First-principles data

Calculations on [In(NO3)3(H2O)3] (solvent: water) (octahedral, singlet, ligand bound by 3 O; ligand, in any protonation state: nitrate) with B3LYP-D4/C-PCM with 12 explicit outer waters (remark: a species may have a lower form) yield a mean bond length from In to the ligand's O of 2.233 Å, a mean bond length from In to water of 2.179 Å, a number of hydrogen bonds donated to the outer waters of 5 and a number of hydrogen bonds accepted from the outer waters of 6.